First-principles data

formula & space group & experimental value & functional & result \\
\hline
ZrRhIrAl intermetallic & F4̄3m, no. 216 & - & DFT-r2SCAN & average atomic basin volume of zirconium from Bader analysis 11.7 Å3; average atomic basin volume of rhodium from Bader analysis 19.7 Å3; average atomic basin volume of iridium from Bader analysis 24.6 Å3; average atomic basin volume of aluminum from Bader analysis 6.9 Å3 \\
Sc₄ZrIn intermetallic & Pmmm, no. 47 & - & DFT-r2SCAN & hyperbolic window width 0.00 eV; average interband ε₂ between 800 and 2500 nm 37 \\
ZrAg₂ intermetallic & P6/mmm, no. 191 & - & DFT-r2SCAN & average atomic basin volume of zirconium from Bader analysis 16.1 Å3; average atomic basin volume of silver from Bader analysis 19.9 Å3 \\
potassium sodium lead chloride KNaPb₂Cl₆ & R3, no. 146 & - & r²SCAN+rVV10 & mean Bader charge on potassium atoms 0.86 e; mean Bader charge on sodium atoms 0.89 e; mean Bader charge on lead atoms 1.34 e; mean Bader charge on chlorine atoms -0.74 e \\
CsPbRhF6 & Imma & - & r²SCAN shifted to the HSE06 gap & refractive index along the a axis at 589 nm 1.75; n (E ∥ b, λ = 589 nm) 1.70; index of refraction for c-polarized light (589 nm) 1.69 \\
Li2La3AmSb2O12 & P1 & - & r²SCAN shifted to the HSE06 gap & long-wavelength index of refraction 1.90; electronic part of the relative permittivity (εel) 3.63; n at 589 nm 1.93; static electronic birefringence 0.022; optical anisotropy Δn (589 nm) 0.024; Abbe value 54 \\
calcium cobalt germanide CaCoGe₂ & Cmcm, no. 63 & - & DFT-r2SCAN & Im ε_inter at ħω = 0.5 eV 51; Im ε_inter at ħω = 0.75 eV 38; Im ε_inter at ħω = 1 eV 27; Im ε_inter at ħω = 1.25 eV 20; Im ε_inter at ħω = 1.5 eV 17; Im ε_inter at ħω = 2 eV 9.3 \\
KSm(SO₄)₂·H₂O & P2₁/c, no. 14 & refractive index 1.582 (single crystal, at 488 nm, middle principal value, 298 K) & r²SCAN shifted to the HSE06 gap & n (E ∥ b, λ = 589 nm) 1.59; refractive index (589 nm, 53° from c) 1.61; index of refraction at 24° to the a-axis for a wavelength of 589 nm 1.63 \\
VHSe & P2₁/m, no. 11 & - & DFT-HSE06 & calculated E_gap 0.0 eV \\
silver aluminum selenide & P4̄m2, no. 115 & - & r²SCAN+rVV10 & band-gap shift per unit pressure 54.5 meV/GPa; calculated derivative of the band gap with respect to ln V -3.42 eV; calculated slope of the minimum direct gap vs. ln(V/V0) -3.42 eV; incompressibility K 62.7 GPa \\
indium niobium sulfide In₂Nb₃S₆ & R32, no. 155 & - & r²SCAN+rVV10 & density of states at the Fermi level 0.27 per eV per atom \\
LaIrAuGa₂ intermetallic & P4/nmm, no. 129 & - & DFT-r2SCAN & optical absorption per unit volume of a small spherical particle in water between 400 and 700 nm 22 μm²/μm³; optical absorption per unit volume of a small spherical particle in water between 700 and 1350 nm 5.2 μm²/μm³ \\
BaMnGaF7 & C2/c & - & DFT-HSE06 & max abs(m) in Mn atomic spheres 4.25 μ_B \\
nickel aluminum oxide Ni₂AlO₄ & Fd3̄m, no. 227 & - & DFT-HSE06 & calculated E_gap 0.0 eV \\
C₁₁H₁₆N₂O₅S & P1̄, no. 2 & - & r²SCAN+rVV10 & closest O–S contact distance 1.52 Å \\
CsAuBr4 & P21/c & - & r²SCAN+rVV10 & Cs-site Vzz -3.67 ×10²¹ V/m²; asymmetry parameter η of the Cs EFG tensor 0.58; modulus of the cesium nuclear quadrupole coupling e²Qq/h 0.305 MHz; position of the highest-frequency peak in the cesium NQR spectrum 0.063 MHz \\